Simulation summary

| Compound | Space group | System | Method | WF [eV] |
|---|---|---|---|---|
| (10-10)-oriented Al$_{5}$Si surface | P-62m, hexagonal | d$_{slab}$ = 8.4 Å | DFT-r2SCAN | 4.25 |